Formula & Symmetry & Case & Functional & Remark & Mean outward shift of the defect site's first shell of neighbours [Å] & Largest shift of a host atom [Å] \\
\hline
VPd12Ag3 & P4/mmm & neutral silver vacancy (site 2 of 2), periodic cell with 32 atoms & r²SCAN & - & -0.046 & 0.084 \\
Ga8P5As3 & P3m1 & neutral P-on-Ga antisite (site 3 of 8), 48-atom cell & r²SCAN & - & 0.070 & 0.199 \\
Y5ScSb6 & C2/m & neutral Y vacancy (site 1 of 3), 36-atom cell & r²SCAN & - & -0.014 & 0.065 \\
GaAl5N5P & Cm & neutral nitrogen vacancy (site 4 of 5), periodic cell with 36 atoms & r²SCAN & - & 0.048 & 0.153 \\
MnCr2GeSe6 & R3 & neutral chromium vacancy (site 1 of 2), periodic cell with 30 atoms & r²SCAN & - & 0.042 & 0.176 \\
PbSn2S2Se & P2_1 & neutral antisite selenium on the sulfur sublattice, periodic cell with 24 atoms & PBEsol & - & 0.047 & 0.105 \\
Sr2Cu4GeAs3 & P-4m2 & neutral arsenic vacancy (5-fold site), periodic cell with 30 atoms & r²SCAN & - & -0.076 & 0.294 \\
LaFeAl2O6 & R3 & neutral aluminum vacancy (site 2 of 2), periodic cell with 40 atoms & r²SCAN & not the ground state & 0.169 & 0.336 \\
CaMn2NAs & Cmcm & neutral antisite arsenic on the nitrogen sublattice, periodic cell with 30 atoms & r²SCAN & - & 0.401 & 0.403 \\
V4Cr3Ga & P4/mmm & neutral chromium vacancy (site 1 of 3), periodic cell with 32 atoms & r²SCAN & - & -0.044 & 0.047 \\
Ga2SbBi & P-4m2 & neutral antisite gallium on the antimony sublattice, periodic cell with 32 atoms & r²SCAN & - & -0.190 & 0.195 \\
In3Ga5Se6S2 & Pm & neutral selenium vacancy (site 5 of 6), periodic cell with 32 atoms & r²SCAN+D3(BJ) & - & -0.127 & 0.529 \\
HgZn3Te4 & Pm & neutral Zn vacancy (site 2 of 3), 32-atom cell & r²SCAN & - & -0.109 & 0.159 \\
RaAs2O6 & P-31m & neutral arsenic vacancy, periodic cell with 27 atoms & HSE06 & - & 0.165 & 0.185 \\
InPO4 & I-4 & neutral antisite phosphorus on the indium sublattice, periodic cell with 30 atoms & r²SCAN & - & -0.142 & 1.527 \\
Ba3ScFe2O9 & P-3m1 & neutral Sc-on-Ba antisite (site 2 of 2), 30-atom cell & r²SCAN & - & -0.015 & 0.698 \\
La3YGa4 & P4/mmm & neutral lanthanum vacancy (8-fold site), periodic cell with 32 atoms & r²SCAN & - & -0.659 & 0.659 \\
Cs2NiCl5 & I4mm & neutral chlorine vacancy (site 1 of 2), periodic cell with 32 atoms & r²SCAN & - & 0.121 & 0.151 \\
NbWS3Te & Pm & neutral W vacancy, 36-atom cell & r²SCAN+D3(BJ) & - & 0.023 & 0.254 \\
SrIn2N2 & P63/mmc & neutral In vacancy, 40-atom cell & r²SCAN & - & 0.148 & 0.231 \\
InSb4Te7 & P-3m1 & neutral antisite indium on the antimony sublattice (site 1 of 2), periodic cell with 36 atoms & r²SCAN+D3(BJ) & - & -0.036 & 0.077 \\
TaWS2Se2 & R3m & neutral tungsten vacancy, periodic cell with 24 atoms & r²SCAN+rVV10 & - & 0.033 & 0.131 \\
TaMoC2 & P-3m1 & neutral molybdenum vacancy, periodic cell with 36 atoms & r²SCAN & - & 0.134 & 0.158 \\
FePd5Sb & P4/mmm & neutral antisite iron on the palladium sublattice (10-fold site), periodic cell with 28 atoms & PBEsol & - & -0.033 & 0.111 \\
Mg3Cd2HgS6 & Cm & neutral sulfur vacancy (site 3 of 6), periodic cell with 36 atoms & r²SCAN & - & -0.213 & 0.850 \\
TaMo3Se4Te4 & P1 & neutral selenium vacancy (site 2 of 4), periodic cell with 24 atoms & r²SCAN+rVV10 & - & -0.160 & 0.210 \\
MgNi2O4 & C2/m & neutral nickel vacancy (site 2 of 3), periodic cell with 28 atoms & PBEsol & - & 0.201 & 0.494 \\
Pb2CdSeTe2 & P-3m1 & neutral antisite tellurium on the lead sublattice, periodic cell with 24 atoms & HSE06 & - & -0.004 & 0.449 \\
Zn2STe & R3m & neutral zinc vacancy (next to 3 S and 1 Te), periodic cell with 28 atoms & r²SCAN & - & 0.056 & 0.241 \\
Na2BaSiSe4 & I-42m & neutral antisite selenium on the silicon sublattice, periodic cell with 32 atoms & r²SCAN & - & 0.239 & 0.240 \\
MnRuCoSi & F-43m & neutral cobalt vacancy, periodic cell with 32 atoms & r²SCAN & doubtful & -0.061 & 0.103 \\
Sc4ZrCu5 & P4/mmm & neutral antisite zirconium on the scandium sublattice (site 1 of 2), periodic cell with 40 atoms & r²SCAN & - & 0.016 & 0.276 \\